Simulation summary

Within HSE06, AgZn2AlTe4 [I-42m, No. 121] (temperature: 300) is found to have a BTE-calculated κ_latt in the direction of easiest heat flow at 300 K (DFT-HSE06) of 4.95 W/mK, an average lattice thermal conductivity without isotope scattering at 300 K from the Boltzmann transport equation using HSE06 of 4.91 W/mK, a four-phonon scattering fraction for heat-carrying phonons at 300 K (BTE, HSE06) of 19.0 %, a mean free path above which phonons carry half of the heat at 300 K (Boltzmann transport, HSE06) of 163.6 nm, a κ_lat (a axis, 300 K, HSE06 BTE) of 4.95 W/mK and a lattice thermal conductivity κ_b at 300 K from HSE06 BTE calculations of 4.95 W/mK.

Within HSE06, CdGaSbTe [R3m] (temperature: 300) is found to have a BTE-calculated κ_latt in the direction of easiest heat flow at 300 K (DFT-HSE06) of 8.65 W/mK, an average lattice thermal conductivity without isotope scattering at 300 K from the Boltzmann transport equation using HSE06 of 8.25 W/mK, a four-phonon scattering fraction for heat-carrying phonons at 300 K (BTE, HSE06) of 18.3 %, a mean free path above which phonons carry half of the heat at 300 K (Boltzmann transport, HSE06) of 65.9 nm, a κ_lat (a axis, 300 K, HSE06 BTE) of 8.65 W/mK and a lattice thermal conductivity κ_b at 300 K from HSE06 BTE calculations of 8.65 W/mK.

Within HSE06, wadeite-type Rb2HfSi3O9 is found to have a BTE-calculated κ_latt in the direction of easiest heat flow at 300 K (DFT-HSE06) of 1.89 W/mK.

CaWN3 [C2/m, No. 12] was studied in HSE06, where its BTE-calculated κ_latt in the direction of easiest heat flow at 300 K (DFT-HSE06) equals 7.04 W/mK.

SrAs2O6 [P-31m, No. 162] (temperature: 300) was studied in HSE06, where its BTE-calculated κ_latt in the direction of easiest heat flow at 300 K (DFT-HSE06) equals 17.46 W/mK, its average lattice thermal conductivity without isotope scattering at 300 K from the Boltzmann transport equation using HSE06 equals 13.94 W/mK, its four-phonon scattering fraction for heat-carrying phonons at 300 K (BTE, HSE06) equals 5.0 %, its mean free path above which phonons carry half of the heat at 300 K (Boltzmann transport, HSE06) equals 30.5 nm, its κ_lat (a axis, 300 K, HSE06 BTE) equals 17.46 W/mK and its lattice thermal conductivity κ_b at 300 K from HSE06 BTE calculations equals 17.46 W/mK.

Within HSE06, HfVO4 [C2/m, No. 12] (temperature: 300) (remark: without scattering by spins) is found to have a BTE-calculated κ_latt in the direction of easiest heat flow at 300 K (DFT-HSE06) of 10.41 W/mK, an average lattice thermal conductivity without isotope scattering at 300 K from the Boltzmann transport equation using HSE06 of 7.85 W/mK, a κ_lat (a axis, 300 K, HSE06 BTE) of 7.45 W/mK, a lattice thermal conductivity κ_b at 300 K from HSE06 BTE calculations of 10.41 W/mK and a HSE06 lattice thermal conductivity κ_lat in the c direction at 300 K from the phonon Boltzmann equation of 6.13 W/mK.

Within HSE06, orthorhombic ZnSnN2 [Pna21, No. 33] is found to have a BTE-calculated κ_latt in the direction of easiest heat flow at 300 K (DFT-HSE06) of 47.73 W/mK.

Ag2InBS4 [I-4, No. 82] (temperature: 300) was studied in HSE06, where its BTE-calculated κ_latt in the direction of easiest heat flow at 300 K (DFT-HSE06) equals 0.84 W/mK, its average lattice thermal conductivity without isotope scattering at 300 K from the Boltzmann transport equation using HSE06 equals 0.80 W/mK, its four-phonon scattering fraction for heat-carrying phonons at 300 K (BTE, HSE06) equals 29.2 %, its mean free path above which phonons carry half of the heat at 300 K (Boltzmann transport, HSE06) equals 10.7 nm, its κ_lat (a axis, 300 K, HSE06 BTE) equals 0.84 W/mK and its lattice thermal conductivity κ_b at 300 K from HSE06 BTE calculations equals 0.84 W/mK.

YPtSb [F-43m, No. 216] (temperature: 300) was studied in HSE06, where its BTE-calculated κ_latt in the direction of easiest heat flow at 300 K (DFT-HSE06) equals 5.11 W/mK, its average lattice thermal conductivity without isotope scattering at 300 K from the Boltzmann transport equation using HSE06 equals 5.14 W/mK, its four-phonon scattering fraction for heat-carrying phonons at 300 K (BTE, HSE06) equals 6.2 %, its mean free path above which phonons carry half of the heat at 300 K (Boltzmann transport, HSE06) equals 37.9 nm, its κ_lat (a axis, 300 K, HSE06 BTE) equals 5.11 W/mK and its lattice thermal conductivity κ_b at 300 K from HSE06 BTE calculations equals 5.11 W/mK.

PdTeICl [P-1] (temperature: 300) was studied in HSE06+D3, where its BTE-calculated κ_latt in the direction of easiest heat flow at 300 K (DFT-HSE06) equals 3.69 W/mK, its average lattice thermal conductivity without isotope scattering at 300 K from the Boltzmann transport equation using HSE06 equals 2.20 W/mK, its four-phonon scattering fraction for heat-carrying phonons at 300 K (BTE, HSE06) equals 11.0 %, its mean free path above which phonons carry half of the heat at 300 K (Boltzmann transport, HSE06) equals 16.7 nm, its κ_lat (a axis, 300 K, HSE06 BTE) equals 2.07 W/mK and its lattice thermal conductivity κ_b at 300 K from HSE06 BTE calculations equals 3.15 W/mK.

Within HSE06, Mg2InSbO6 [R3, No. 146] (temperature: 300) is found to have a BTE-calculated κ_latt in the direction of easiest heat flow at 300 K (DFT-HSE06) of 8.87 W/mK, an average lattice thermal conductivity without isotope scattering at 300 K from the Boltzmann transport equation using HSE06 of 8.77 W/mK, a four-phonon scattering fraction for heat-carrying phonons at 300 K (BTE, HSE06) of 3.9 %, a mean free path above which phonons carry half of the heat at 300 K (Boltzmann transport, HSE06) of 73.1 nm, a κ_lat (a axis, 300 K, HSE06 BTE) of 8.87 W/mK and a lattice thermal conductivity κ_b at 300 K from HSE06 BTE calculations of 8.87 W/mK.

NaP4N7 [C2/c, No. 15] (temperature: 300) was studied in HSE06, where its BTE-calculated κ_latt in the direction of easiest heat flow at 300 K (DFT-HSE06) equals 28.78 W/mK, its average lattice thermal conductivity without isotope scattering at 300 K from the Boltzmann transport equation using HSE06 equals 18.73 W/mK, its four-phonon scattering fraction for heat-carrying phonons at 300 K (BTE, HSE06) equals 10.1 %, its mean free path above which phonons carry half of the heat at 300 K (Boltzmann transport, HSE06) equals 82.0 nm, its κ_lat (a axis, 300 K, HSE06 BTE) equals 12.12 W/mK and its lattice thermal conductivity κ_b at 300 K from HSE06 BTE calculations equals 16.49 W/mK.

Ag2HgGeTe3Se [Cm, No. 8] (temperature: 300) was studied in HSE06 (remark: k-mesh untested), where its BTE-calculated κ_latt in the direction of easiest heat flow at 300 K (DFT-HSE06) equals 0.50 W/mK, its average lattice thermal conductivity without isotope scattering at 300 K from the Boltzmann transport equation using HSE06 equals 0.48 W/mK, its κ_lat (a axis, 300 K, HSE06 BTE) equals 0.45 W/mK, its lattice thermal conductivity κ_b at 300 K from HSE06 BTE calculations equals 0.50 W/mK and its HSE06 lattice thermal conductivity κ_lat in the c direction at 300 K from the phonon Boltzmann equation equals 0.48 W/mK.

BaTe2 [I4/mcm] (temperature: 300) was studied in HSE06, where its BTE-calculated κ_latt in the direction of easiest heat flow at 300 K (DFT-HSE06) equals 1.32 W/mK, its average lattice thermal conductivity without isotope scattering at 300 K from the Boltzmann transport equation using HSE06 equals 1.32 W/mK, its four-phonon scattering fraction for heat-carrying phonons at 300 K (BTE, HSE06) equals 10.0 %, its mean free path above which phonons carry half of the heat at 300 K (Boltzmann transport, HSE06) equals 8.3 nm, its κ_lat (a axis, 300 K, HSE06 BTE) equals 1.32 W/mK and its lattice thermal conductivity κ_b at 300 K from HSE06 BTE calculations equals 1.32 W/mK.

Within HSE06, zinc-blende CdTe [F-43m] (temperature: 300) is found to have a BTE-calculated κ_latt in the direction of easiest heat flow at 300 K (DFT-HSE06) of 6.83 W/mK, an average lattice thermal conductivity without isotope scattering at 300 K from the Boltzmann transport equation using HSE06 of 6.96 W/mK, a four-phonon scattering fraction for heat-carrying phonons at 300 K (BTE, HSE06) of 23.6 %, a mean free path above which phonons carry half of the heat at 300 K (Boltzmann transport, HSE06) of 178.2 nm, a κ_lat (a axis, 300 K, HSE06 BTE) of 6.83 W/mK and a lattice thermal conductivity κ_b at 300 K from HSE06 BTE calculations of 6.83 W/mK. Experiment gives it a thermal conductivity of 6.28 W/(m K).

Mg2Ge3O8 [P63mc, No. 186] was studied in HSE06, where its BTE-calculated κ_latt in the direction of easiest heat flow at 300 K (DFT-HSE06) equals 15.71 W/mK.

Within HSE06, CsMgScS3 [Cmcm] (temperature: 300) is found to have a BTE-calculated κ_latt in the direction of easiest heat flow at 300 K (DFT-HSE06) of 3.08 W/mK, an average lattice thermal conductivity without isotope scattering at 300 K from the Boltzmann transport equation using HSE06 of 2.08 W/mK, a four-phonon scattering fraction for heat-carrying phonons at 300 K (BTE, HSE06) of 16.9 %, a mean free path above which phonons carry half of the heat at 300 K (Boltzmann transport, HSE06) of 6.6 nm, a κ_lat (a axis, 300 K, HSE06 BTE) of 3.08 W/mK and a lattice thermal conductivity κ_b at 300 K from HSE06 BTE calculations of 0.61 W/mK.

double perovskite Sr2InNbO6 [P21/c, No. 14] was studied in HSE06, where its BTE-calculated κ_latt in the direction of easiest heat flow at 300 K (DFT-HSE06) equals 3.82 W/mK.

CsErCdTe3 [Cmcm] (temperature: 300) was studied in HSE06, where its BTE-calculated κ_latt in the direction of easiest heat flow at 300 K (DFT-HSE06) equals 1.02 W/mK, its average lattice thermal conductivity without isotope scattering at 300 K from the Boltzmann transport equation using HSE06 equals 0.63 W/mK, its four-phonon scattering fraction for heat-carrying phonons at 300 K (BTE, HSE06) equals 22.9 %, its mean free path above which phonons carry half of the heat at 300 K (Boltzmann transport, HSE06) equals 7.5 nm, its κ_lat (a axis, 300 K, HSE06 BTE) equals 1.02 W/mK and its lattice thermal conductivity κ_b at 300 K from HSE06 BTE calculations equals 0.24 W/mK.

Within HSE06, stannite Cu2HgGeTe4 [I-42m] (temperature: 300) (remark: k-mesh untested) is found to have a BTE-calculated κ_latt in the direction of easiest heat flow at 300 K (DFT-HSE06) of 2.94 W/mK, an average lattice thermal conductivity without isotope scattering at 300 K from the Boltzmann transport equation using HSE06 of 2.75 W/mK, a κ_lat (a axis, 300 K, HSE06 BTE) of 2.94 W/mK, a lattice thermal conductivity κ_b at 300 K from HSE06 BTE calculations of 2.94 W/mK and a HSE06 lattice thermal conductivity κ_lat in the c direction at 300 K from the phonon Boltzmann equation of 2.30 W/mK.

Na2ZrTe3 [C2/m, No. 12] was studied in HSE06, where its BTE-calculated κ_latt in the direction of easiest heat flow at 300 K (DFT-HSE06) equals 0.86 W/mK and its increase in lattice thermal conductivity on isotopic purification at 300 K (HSE06) equals 0.31 %.

Within HSE06, cubic pyrochlore Y2Ge2O7 is found to have a BTE-calculated κ_latt in the direction of easiest heat flow at 300 K (DFT-HSE06) of 6.54 W/mK.

MgHgSi2P4 [I-4, No. 82] (temperature: 300) was studied in HSE06, where its BTE-calculated κ_latt in the direction of easiest heat flow at 300 K (DFT-HSE06) equals 7.68 W/mK, its average lattice thermal conductivity without isotope scattering at 300 K from the Boltzmann transport equation using HSE06 equals 7.67 W/mK, its four-phonon scattering fraction for heat-carrying phonons at 300 K (BTE, HSE06) equals 17.5 %, its mean free path above which phonons carry half of the heat at 300 K (Boltzmann transport, HSE06) equals 163.6 nm, its κ_lat (a axis, 300 K, HSE06 BTE) equals 7.68 W/mK and its lattice thermal conductivity κ_b at 300 K from HSE06 BTE calculations equals 7.68 W/mK.

Within HSE06, Cu2MgSiTe4 [I-42m, No. 121] (temperature: 300) is found to have a BTE-calculated κ_latt in the direction of easiest heat flow at 300 K (DFT-HSE06) of 5.79 W/mK, an average lattice thermal conductivity without isotope scattering at 300 K from the Boltzmann transport equation using HSE06 of 5.57 W/mK, a four-phonon scattering fraction for heat-carrying phonons at 300 K (BTE, HSE06) of 17.2 %, a mean free path above which phonons carry half of the heat at 300 K (Boltzmann transport, HSE06) of 115.5 nm, a κ_lat (a axis, 300 K, HSE06 BTE) of 5.79 W/mK and a lattice thermal conductivity κ_b at 300 K from HSE06 BTE calculations of 5.79 W/mK.